DD-PBE0 run on Sr2HgP2 (Cmc21) finished: calculated widest DOS gap near the Fermi level EF = 0.958 eV, calculated energy separation between the highest filled and lowest empty states = 0.958 eV
PBEsol run on YGe3 (110) (Cmcm), slab thickness = 3.9 Å finished: DOS near EF (about ±0.2 eV) = 0.453 states/eV per atom
r2SCAN+rVV10 run on Pt4SSe4Te3 (P1) finished: DOS near EF (about ±0.4 eV) = 0.302 states/eV per atom
HSE06 run on LiMgPtSb (F-43m), (110) surface, 4.6 Å film finished: DOS near EF (about ±0.2 eV) = 0.223 states/eV per atom
r²SCAN run on Rh5Pt7 (C2/m), aluminum substitutional on platinum (AlPt) (next to 6 Pt and 6 Rh), 1 out of 21 finished: DOS near EF (about ±0.4 eV) = 1.389 states/eV per atom
r²SCAN run on NbPd2Al3 (P4/mmm), (101) surface, 8.5 Å film finished: calculated energy gap = 0.00 eV
PBEsol run on PdSeI2 (P-1), (100) surface, 12.3 Å film finished: surface energy σ = 0.33 J m⁻²
HISS run on LiTaIrAl (110) (F-43m), slab thickness = 10.8 Å finished: E_vac − EF = 3.83 eV
PBEsol run on Bi2InS4Cl (C2/m), lead substitutional on bismuth (PbBi), 1 out of 6 (remark: doubtful) finished: net spin magnetisation per cell = 0.389 Bohr magnetons, max. atomic spin moment ms = 0.047 Bohr magnetons
r²SCAN run on W3B2 (P4/mbm), carbon substitutional on boron (CB), 1 out of 12 finished: substitution energy = 2.35 eV
HSE06 run on Hf4In2BN (P-3m1), (10-10) surface, 11.5 Å film finished: E_vac − EF = 3.73 eV
LDA run on Ti4SnC2P (P-6m2) (remark: doubtful: it includes the strain energy of another functional's geometry) finished: formation enthalpy = -0.97 eV/atom
OFR2 run on SrIrZn2 (R-3m) (remark: doubtful: it includes the strain energy of another functional's geometry) finished: formation enthalpy = -0.30 eV/atom
PBEsol run on AuNiBi (F-43m), neutral Bi vacancy, 24-atom cell, from the pure elements finished: defect formation enthalpy ΔHf = 2.79 eV
r²SCAN run on VMo2B2 (P4/mbm), (101) surface, 6.9 Å film finished: mean nearest-neighbor separation = 2.086 Å, z_max − z_min of the slab's atomic positions = 6.110 Å, closest atom–atom distance = 1.766 Å
MS-PBEl run on Pt (I4/mmm), Be substituting for Pt, 1 in 36 (remark: doubtful: it includes the strain energy of another functional's geometry) finished: substitution energy = -1.49 eV